Calculated properties

Q: What does LDA give for Ir$_2$MgO$_4$ [Fd$\bar{3}$m] (remark: doubtful: it includes the strain energy of another functional's geometry)?
A: The ΔH$_f$ is -1.28 eV per atom.

Q: What does LDA give for GaIn$_2$Sb$_3$ [Cc] (remark: doubtful: it includes the strain energy of another functional's geometry)?
A: The ΔH$_f$ is -0.10 eV per atom.

Q: What does revPBE give for RuCo$_3$Si$_8$ [Pmmm] (remark: doubtful: it includes the strain energy of another functional's geometry)?
A: The ΔH$_f$ is -0.35 eV per atom.

Q: What does r²SCAN+rVV10 give for Sn$_2$GeSi$_2$ [Imm2]?
A: The ΔH$_f$ is 0.14 eV per atom.

Q: What does optB86b-vdW give for GaCo$_3$Mn$_3$Ge [P4mm]?
A: The ΔH$_f$ is -0.07 eV per atom.

Task: estimate the PBE result for TiYSi [P4/nmm] (remark: doubtful: it includes the strain energy of another functional's geometry).
Answer: ΔH$_f$ -0.67 eV per atom

Task: estimate the PBE result for Ni$_4$Nb$_3$Be$_7$ [Cmcm].
Answer: ΔH$_f$ -0.23 eV per atom

Task: estimate the PBEsol result for SnHfSr$_2$O$_6$ [P4/mmm] (remark: doubtful: it includes the strain energy of another functional's geometry).
Answer: ΔH$_f$ -2.83 eV per atom

Task: estimate the MACE-MPA-0 (machine-learned potential) result for VTaN$_2$ [P$\bar{6}$].
Answer: ΔH$_f$ -0.86 eV per atom

Q: What does r²SCAN give for Sn$_2$Ge$_3$SSe$_4$ [Cm]?
A: The ΔH$_f$ is -0.24 eV per atom.

Task: estimate the PBE result for Li6BiAsO8 [P2] (remark: doubtful: it includes the strain energy of another functional's geometry).
Answer: ΔH$_f$ -1.64 eV per atom

Q: What does PBE give for GaAl2As3 [Cm] (Cm order with 44% unlike pairs)?
A: The ΔH$_f$ is -0.45 eV per atom.

Task: estimate the PBEsol result for BiCo$_2$AuO$_4$ [C2/m].
Answer: ΔH$_f$ -0.86 eV per atom

Task: estimate the PBE+D3(BJ) result for Zn$_3$Cu$_3$P$_4$ [P$\bar{4}$3m] (remark: doubtful: it includes the strain energy of another functional's geometry).
Answer: ΔH$_f$ 0.07 eV per atom

Task: estimate the PBEsol result for Hg3ZnS2Se2 [P3m1].
Answer: ΔH$_f$ -0.28 eV per atom

Q: What does PBEsol give for SrCaVO4 [I4mm] (remark: doubtful: it includes the strain energy of another functional's geometry)?
A: The ΔH$_f$ is -3.01 eV per atom.

Task: estimate the r²SCAN result for AlInAsSb [Pm].
Answer: ΔH$_f$ -0.33 eV per atom

Q: What does PBE give for Mo$_2$Ta [P$\bar{3}$m1] (remark: doubtful: it includes the strain energy of another functional's geometry)?
A: The ΔH$_f$ is -0.10 eV per atom.

Q: What does PET-OMat-S (machine-learned potential) give for Sn$_2$WS$_3$Se$_3$ [P3m1] (remark: doubtful: it includes the strain energy of another functional's geometry)?
A: The ΔH$_f$ is -0.28 eV per atom.

Task: estimate the PBEsol result for Co6Pd [P-3m1].
Answer: ΔH$_f$ 0.06 eV per atom

Q: What does PET-OMAD-S+D3(BJ) (machine-learned potential) give for In$_5$P$_2$As$_2$Sb [I$\bar{4}$m2]?
A: The ΔH$_f$ is -0.09 eV per atom.

Task: estimate the PBEsol result for BeGeP$_2$ [R3m].
Answer: ΔH$_f$ -0.18 eV per atom

Task: estimate the PBE result for YSc2Ga3N6 [C2/m] (remark: doubtful: it includes the strain energy of another functional's geometry).
Answer: ΔH$_f$ -0.78 eV per atom

Task: estimate the rev-vdW-DF2 result for SnMgO$_2$ [P4/nmm].
Answer: ΔH$_f$ -1.96 eV per atom